First-principles data

| formula | space group | case | theory | remark | result |
|---|---|---|---|---|---|
| In6AsSb5 | #99 | neutral indium vacancy defect (next to 2 In and 4 Sb), 24-atom simulation cell | HISS | - | density of electronic states g(E) within roughly 0.4 eV on either side of the Fermi level 0.310 states/eV per atom |
| RhPdZnAl | #99 | iron-on-rhodium substitution, 1 in every 8 substituted | PBEsol | - | density of electronic states g(E) within roughly 0.4 eV on either side of the Fermi level 0.307 states/eV per atom |
| NbAlC | P4/nmm | neutral Al vacancy, 48-atom cell | HSE06 | - | density of electronic states g(E) within roughly 0.4 eV on either side of the Fermi level 0.364 states/eV per atom |
| SrNiCuGa | #160 | - | r2SCAN | - | density of electronic states g(E) within roughly 0.4 eV on either side of the Fermi level 0.510 states/eV per atom |
| Co8N | Fm-3m | P substituting for N, 1 in 4 | LDA | - | density of electronic states g(E) within roughly 0.4 eV on either side of the Fermi level 1.173 states/eV per atom; spin polarization around the Fermi energy -47.65 %; total magnetization of the cell 42.14 Bohr magnetons; maximum site-projected spin moment 1.826 Bohr magnetons |
| Ti5CrN6 | #12 | hafnium-on-titanium substitution (site 3 of 3), 1 in every 15 substituted | HSE06 | not the ground state | density of electronic states g(E) within roughly 0.4 eV on either side of the Fermi level 0.253 states/eV per atom; spin polarization around the Fermi energy -14.11 %; total magnetization of the cell 8.248 Bohr magnetons; maximum site-projected spin moment 2.408 Bohr magnetons |
| Ti3FeAl3Si2 | P31m | Ga substituting for Si, 1 in 6 | LAK | - | density of electronic states g(E) within roughly 0.4 eV on either side of the Fermi level 0.620 states/eV per atom |
| Mg2NiCu3 | #166 | neutral magnesium vacancy defect, 24-atom simulation cell | HSE06 | - | density of electronic states g(E) within roughly 0.4 eV on either side of the Fermi level 0.302 states/eV per atom |
| La2ScPd4Sb3 | P-4m2 | - | SCAN | - | density of electronic states g(E) within roughly 0.4 eV on either side of the Fermi level 0.486 states/eV per atom |
| HfAu5 | C2/m | neutral Au vacancy (site 3 of 3), 36-atom cell | HSEsol | - | density of electronic states g(E) within roughly 0.4 eV on either side of the Fermi level 0.358 states/eV per atom |
| CdSn7O8 | P4mm | Au substituting for Sn (site 1 of 7), 1 in 14 | HSE06+D3(BJ) | doubtful: the cells may differ in a second way, such as a distortion that only some of them made, so their differences needn't come from the stated change | density of electronic states g(E) within roughly 0.4 eV on either side of the Fermi level 0.062 states/eV per atom |
| MoIr2 | I41/amd | - | r2SCAN | - | density of electronic states g(E) within roughly 0.4 eV on either side of the Fermi level 0.676 states/eV per atom |
| SrMg2Sn4 | #2 | - | HSE06 | - | density of electronic states g(E) within roughly 0.4 eV on either side of the Fermi level 0.319 states/eV per atom |
| CaMn4Ge6 | #121 | - | vdW-DF-C09 | - | density of electronic states g(E) within roughly 0.4 eV on either side of the Fermi level 0.708 states/eV per atom; spin polarization around the Fermi energy -35.13 %; maximum site-projected spin moment 1.456 Bohr magnetons |
| TaCo4Cu | #216 | - | HSE06 | doubtful: the run may have ended in a false, metastable or unconverged electronic or spin state | density of electronic states g(E) within roughly 0.4 eV on either side of the Fermi level 0.496 states/eV per atom; spin polarization around the Fermi energy -34.05 %; maximum site-projected spin moment 1.936 Bohr magnetons |
| Ba2Au2SnAs | #187 | neutral arsenic vacancy defect, 24-atom simulation cell | PBEsol | doubtful | density of electronic states g(E) within roughly 0.4 eV on either side of the Fermi level 0.447 states/eV per atom |